1. alpha-TeO2 (P41212), Mg on Te's site: r²SCAN closest magnesium–oxygen distance, charge state 0 1.99 Å, off-centre displacement of the Mg atom at charge 0 0.30 Å, closest magnesium–oxygen distance, charge state -2 1.93 Å, off-centre displacement of the Mg atom at charge -2 0.26 Å
2. cuprite red copper oxide, Mg_i defect: DD-RSH-CAM (remark: this charge state isn't settled) closest magnesium–oxygen distance, charge state +2 2.01 Å, closest magnesium–oxygen distance, charge state +1 1.99 Å, closest magnesium–oxygen distance, charge state 0 1.99 Å